Calculated properties

1. underdense amorphous InGaZnO4 of density 4.75 g/cm³, Ga atom (bonded to 4 O at 1.80 to 1.91 Å), defect-free quenched configuration #6: LAK on r2SCAN geometries (remark: such values missed their lab check; a learned potential made the glass) quadrupole coupling C_Q of ⁷¹Ga -24.9 MHz
2. ligand exchange [Cu(H2O)6]²⁺ + CN⁻ ⇄ [Cu(CN)(H2O)4]⁺ + 2 H2O in aqueous medium, ligand, in any protonation state: cyanide: ωB97M-V/SMD//B3LYP-D4 with no outer waters (remark: this method missed its lab check; the method's mean absolute error on like measurements is 8.1 log units) log10 of the binding constant at 25 °C 14.5, standard Gibbs energy of reaction at 25 °C -82.8 kJ/mol
3. V_O near the a-HfO2/a-InGaZn4O7 interface, 2.9 Å into the amorphous InGaZn4O7 from interface 2, total charge +2, reaction: H in the O vacancy + H on a nearby anion → the vacancy + H2: r²SCAN (remark: one path at one site in one model; the reactants have a lower arrangement; not checked against measurements) forward barrier 0.70 eV, reaction energy (final less initial state) 0.61 eV
4. 4H-silicon carbide, interstitial O atom adjacent to N incorporated on the C sublattice, 4H polytype, charge +1, Cs symmetry, local vibrational mode: the 2nd highest of 2, in a phonon gap: HSE06 at r2SCAN's lattice (remark: its lab check passed, but had no case like this) harmonic wavenumber 725 cm-1
5. Ru(cyclo[C(CH2CH2)CHCHCHCH])(dmpd) adsorbed on Ru(10-11), dmpd: 2,4-dimethylpentadienyl: RPBE//rev-vdW-DF2 (remark: the same calculation in rev-vdW-DF2 missed its lab check) formation energy (against Ru(s), CH4(g) and H2(g)) 15.11 eV
6. gas-phase dipolar dissociation HfCl3(NiPr2) + e⁻ → HfCl3⁻ + NiPr2⁺ (rearranged) + e⁻: r2SCAN-D4//ωB97X-D3(BJ) (remark: not checked against measurements) thermochemical threshold energy at 0 K 8.25 eV
7. Ru at an W site in a-W50Si20N30, avg. over sites: r²SCAN (remark: not checked against measurements; a learned potential made the glass; sites were chosen for an easy hop of the host's atom) binding energy to a neighbouring W vacancy (positive if they attract) 0.22 eV, barrier to hop into a neighbouring W vacancy 1.31 eV, activation energy of the vacancy hop relative to W's own (barrier difference less binding) -0.36 eV
8. amorphous In-Ga-Zn-O (In:Ga:Zn = 1:3:2), Ga atom (neighbours O at 1.84, 1.84 and 1.90 Å; H at 1.58 Å; nearest metal In at 3.00 Å; 1.58 Å from the defect) at an O vacancy holding one H (charge -1; as H on metal; the missing O was bonded to 2 In and 1 Ga; nearest metals In at 1.4 Å, In at 1.8 Å, Ga at 2.3 Å, Zn at 3.4 Å and Zn at 3.4 Å): r²SCAN (remark: not checked against measurements; a learned potential made the glass; metals trap two of the electrons, and in HSE06 such forms are almost never as stable as charge +1; without the cell's charged background, about 0.2 eV higher per unit of positive charge; with the core hole its sign may differ) initial-state Ga 1s binding-energy shift (relative to its element's mean in the defect-free film) -0.13 eV, initial-state Ga 1s binding-energy shift (relative to the same atom without the defect) 0.23 eV